| formula | symmetry | case | functional | remark | defect density required to reduce the lattice thermal conductivity by 10% at room temperature [per cm³] | defect density required to reduce the lattice thermal conductivity by 50% at room temperature [per cm³] |
|---|---|---|---|---|---|---|
| diamond cubic Si | Fd-3m | interstitial B, charge -1, no free-carrier scattering | PBEsol (partly with r²SCAN force constants) + T-matrix and Boltzmann transport | the same calculation in r2SCAN missed its lab check on dopants that give free carriers; rough, as its electronic state depends on the k-points; sensitive to a small gap between the defect's levels | 4.3e+18 | 7e+19 |
| 4H-silicon carbide | - | W dopant on a C site, 4H, W on the C(h) site, off-center (interstitial–vacancy-like), q = +3, 1 unpaired electron, no free-carrier scattering, direction-averaged | HSE06 (partly with r²SCAN force constants) + T-matrix and Boltzmann transport | the same calculation in r2SCAN missed its lab check on dopants that give free carriers; the defect's scattering is probably a little low; leaves out scattering by the defect's spin or reorientation; from a small supercell, whose images affect the defect strongly | 6e+17 | 1.1e+19 |